* monoclinic AgBrCl (space group P21/m), 2D slab, 2-layer: r²SCAN+D3(BJ) workfunction 6.73 eV
* cubic MgHfPtZn(1 1 0) surface (space group F-43m), film thickness 9.1 Å: PET-OMAD-S (machine-learned potential) specific surface energy 1.42 J/m^2
* stannite-type Cu2CdSnTe4, Mn-on-Cu substitution, Mn doping level: 10%: DFT-PBEsol (remark: doubtful: the moment doesn't fit the electron count, so bands are partly filled on this k-mesh) calculated occupied-unoccupied gap 0.000 eV
* monoclinic In3Ga3P2Sb4 (space group Cm), neutral missing P atom (site 1 of 2), 36-atom supercell: HSEsol electronic DOS in a window of about ±0.4 eV centered on the Fermi energy 0.194 states/eV per atom
* antiperovskite Sc3InN (space group Pm-3m), Ge-on-In substitution, on 1 of 7 sublattice sites: DFT (r2SCAN) electronic DOS in a window of about ±0.4 eV centered on the Fermi energy 0.471 states/eV per atom
* CaAu2Al (space group R-3m), (11-20) surface, 6.7 Å film: DFT-PBEsol workfunction 3.19 eV
* V3PtN (space group Pm-3m), H substituting for N, 1 in 7: DFT-PBEsol electronic DOS in a window of about ±0.4 eV centered on the Fermi energy 0.882 states/eV per atom
* In6AlP6Sb (space group R3m), neutral In vacancy (site 3 of 6), 42-atom cell: hybrid DFT (HSE06) calculated largest energy gap near the Fermi level 0.639 eV, calculated occupied-unoccupied gap 0.000 eV
* UGe3 (space group Pm-3m), (111) surface, 9.6 Å film: PET-MAD-S 1.6 (machine-learned potential) specific surface energy 1.09 J/m^2
* InGa3PAs3 (space group R3m), (11-20) surface, 10.1 Å film: r²SCAN+D4 ionization energy 5.19 eV
* cubic Sr6Mg2N (space group Fm-3m): OFR2 electronic DOS in a window of about ±0.4 eV centered on the Fermi energy 0.944 states/eV per atom
* orthorhombic Sn2SSe2Te(1 1 0) surface (space group Imm2), film thickness 16.3 Å: DFT (r2SCAN) workfunction 4.86 eV
* BiF2Cl (space group Cmcm), (001) surface, 10.8 Å film: HSEsol (remark: doubtful: it includes the strain energy of another functional's geometry) specific surface energy 0.29 J/m^2
* monoclinic Bi5SbS9 (space group Cm): r²SCAN+D3(BJ) average volume per atom 25.9 Å³ per atom
* tetragonal La2Cu4AlSn3 (space group P-4m2): optB88-vdW electronic DOS in a window of about ±0.4 eV centered on the Fermi energy 0.406 states/eV per atom
* tetragonal ZrTi2Fe3 (space group P4/mmm): EAM (force field) (remark: without LO-TO splitting) highest phonon wavenumber at q = 0 (without LO–TO splitting) 263 cm^-1
* CsLu2Br7 (space group Cmmm): PET-OMat-S (machine-learned potential) Debye temperature (elastic) 170.3 K
* monoclinic Hf3S2SeTe3 (space group Cm): r²SCAN+D3(BJ) average volume per atom 27.6 Å³ per atom
* double perovskite Sr2CaMoO6, K-on-Sr substitution, on 1 of 8 sublattice sites: HSEsol calculated occupied-unoccupied gap 2.089 eV, total spin magnetic moment of the cell 1 μB, maximum site-projected spin moment 0.619 μB
* tetragonal PtCu8 (space group I4/mmm): TM electronic DOS in a window of about ±0.4 eV centered on the Fermi energy 0.310 states/eV per atom
* Ge4SSe3, Sb-on-Ge substitution (site 1 of 3) in a sheet, on 1 of 16 sublattice sites: DFT-PBEsol lattice constant a 7.781 Å, unit-cell edge length b 8.226 Å, thickness between the outermost atoms 2.713 Å, ⟨dNN⟩ (dopant site, 3-fold coordination) 2.736 Å, relative change in area per atom 1.026 %
* hexagonal Hf3Cu4Si2(10-10) surface (space group P-62m), film thickness 16.2 Å: DFT-PBEsol specific surface energy 2.47 J/m^2
* Ti3In (space group Pm-3m), Au substituting for In, 1 in 8: HSE12s electronic DOS in a window of about ±0.4 eV centered on the Fermi energy 0.900 states/eV per atom
* orthorhombic FrAgS (space group Cmcm): DFT-PBEsol effective mass of electrons 0.33 m_0